Calculated properties

r2SCAN run on cubic Mg₆GeO₈ in Fm3̄m, (001)-plane biaxial strain: -4.5% finished: theoretical energy band gap = 5.4 eV
rev-vdW-DF2 run on tetragonal CsNaLiTaS₄ in I4̄, at p = 2 GPa finished: theoretical lowest direct band-gap energy E_dir = 2.564 eV
PBEsol run on cubic GeO in P2₁3 finished: lattice constant a = 4.833 Å, volumetric mass density = 5.216 g/cm3, mean NN distance = 1.972 Å
PET-MAD-S 1.6+D3(BJ) (machine-learned potential) run on tetragonal Ba₂HFBr₂ in P4̄m2 finished: mean atomic volume = 25 A^3/atom
r2SCAN run on orthorhombic Mg₂SnZnO₄ in Pmm2 finished: static relative permittivity = 26
HSE06 run on triclinic In₂PbI₅Cl in P1 (remark: doubtful: it includes the strain energy of another functional's geometry) finished: excess enthalpy over a mechanical mixture of R3 In₂PbI₆ and R3 In₂PbCl₆ = 9.640 meV atom⁻¹
r2SCAN run on CsAgI2 in P4/nmm finished: mean atomic volume = 43 A^3/atom
r2SCANh run on orthorhombic SrWO₄ in Cmc2₁ finished: theoretical energy band gap = 3.4 eV
r2SCAN run on trigonal Ga₂Al₂N₃P in P3m1, +0.8% axial strain in the [11̄00] direction finished: mean atomic volume = 13 A^3/atom
SevenNet-l3i5 (machine-learned potential) run on rhombohedral GaAlB₃N₅ in R3m finished: E_f = -0.8 eV per atom
B3PW91 run on hexagonal NaSnN in P6₃mc finished: theoretical lowest direct band-gap energy E_dir = 2.733 eV
optB88-vdW run on orthorhombic GaCl in Cmcm, +0.8% axial strain in the [001] direction finished: mean atomic volume = 26 A^3/atom
PET-OMAD-S (machine-learned potential) run on PdGaSn in F-43m finished: B0 = 93 GPa
r2SCAN run on tetragonal YRuPO in P4/nmm finished: lattice constant a = 3.964 Å, unit-cell edge length c = 7.937 Å, volumetric mass density = 6.311 g/cm3, mean NN distance = 2.278 Å
PBEsol run on rhombohedral Cd₆ZnTe₇ in R3m finished: mean atomic volume = 33 A^3/atom
HSE06 run on trigonal La₃Tl₂Ga in P3̄m1 finished: E_f = -0.6 eV per atom